First-principles data

Crystal, Space group, Functional, Result
LaMgAl, P6₃/mmc, r2SCAN meta-GGA, electronic density of states at the Fermi level N(E_F) 0.27 per eV per atom
Ba₄LuSbO₈, Cmmm, r2SCAN meta-GGA, number of electrons in occupied 5p states per Ba atom 5.9; centroid of the occupied Ba 5p PDOS (E_VBM = 0) -11.15 eV; number of electrons in occupied 5d states per Lu atom 1.4; centroid of the occupied Lu 5d PDOS (E_VBM = 0) -2.79 eV; number of electrons in occupied 4f states per Lu atom 14; centroid of the occupied Lu 4f PDOS (E_VBM = 0) -1.76 eV
PbS₃, P2₁/m, r2SCAN+rVV10, mean Bader charge on lead atoms 0.99 e; mean Bader charge on sulfur atoms -0.33 e
HfNiAl₄, Cmcm, r2SCAN meta-GGA, EFG V_zz (Hf) 14.8 ×10²¹ V/m²; EFG asymmetry parameter η at the Hf site 0.73; Hf NQCC (absolute value) 1209 MHz; highest nuclear quadrupole resonance frequency of hafnium 244 MHz; EFG V_zz (Ni) -2.54 ×10²¹ V/m²; EFG asymmetry parameter η at the Ni site 0.88
Fr2AuO2, I4/mmm, r2SCAN+rVV10, mean Bader charge on francium atoms 0.85 e; mean Bader charge on gold atoms 0.37 e; mean Bader charge on oxygen atoms -1.03 e
ErPaV₂O₈, I4̄, r2SCAN meta-GGA, hole effective mass in the ab plane 7.4 m₀; hole eff. mass (c direction) 2.3 m₀
Bi₂Sn₆Se₉, Cmcm, r2SCAN+rVV10, m_e* along b 0.095 m₀; m_e*[100] 0.13 m₀; electron m* (∥ c) 7.6 m₀
AgMn₃I₈, C2/m, r2SCAN+U+rVV10, average Bader volume of Ag 19.2 Å³; average Bader volume of Mn 13.4 Å³; average Bader volume of I 42.9 Å³